Computed values

* dissociation of adsorbed MoCl₃ into MoCl₂* and Cl* on Si-terminated Mo₅Si₃(110): rev-vdW-DF2 Mo-Cl distance in the transition state (breaking bond) 3.94 Å, magnitude of the transition state's imaginary frequency (rigid slab) 67 cm-1, net Bader charge on the adsorbate in the transition state -1.40 e, zero-point correction to the forward barrier -0.01 eV
* surface reaction MoOCl₄_ads + Si_ads → MoOCl₃_ads + SiCl_ads on Si-terminated tetragonal MoSi₂(112): rev-vdW-DF2 Mo-Cl distance in the transition state (breaking bond) 2.94 Å, Cl-Si distance in the transition state (forming bond) 2.42 Å, magnitude of the transition state's imaginary frequency (rigid slab) 104 cm-1, net Bader charge on the adsorbate in the transition state -1.54 e, zero-point correction to the forward barrier -0.01 eV
* *Mo(NH)Cl₃ + *H → *Mo(NH)Cl₂ + *HCl over Mo/N-terminated β-phase Mo₂N(001): rev-vdW-DF2 (remark: the program warned about an electronic state; the saddle is mainly another motion than the bond's breaking) Mo-Cl distance in the transition state (breaking bond) 4.95 Å, Cl-H distance in the transition state (forming bond) 1.32 Å, magnitude of the transition state's imaginary frequency (rigid slab) 179 cm-1, net Bader charge on the adsorbate in the transition state -0.93 e, zero-point correction to the forward barrier 0.01 eV
* bond-breaking step MoCl₂* → MoCl* + Cl* on iodine-precovered molybdenum (110), 6.2 I nm⁻², slab cell with a surface area of 1.12 nm²: rev-vdW-DF2 Mo-Cl distance in the transition state (breaking bond) 3.02 Å, magnitude of the transition state's imaginary frequency (rigid slab) 36 cm-1, net Bader charge on the adsorbate in the transition state -0.47 e, zero-point correction to the forward barrier -0.01 eV
* the reaction MoCl5* + Si* → MoCl4* + SiCl* on Si-terminated Mo3Si(110): rev-vdW-DF2 (remark: a lower path, on which other bonds change too, may exist) Mo-Cl distance in the transition state (breaking bond) 3.26 Å, Cl-Si distance in the transition state (forming bond) 2.29 Å, magnitude of the transition state's imaginary frequency (rigid slab) 117 cm-1, net Bader charge on the adsorbate in the transition state -1.26 e, zero-point correction to the forward barrier -0.02 eV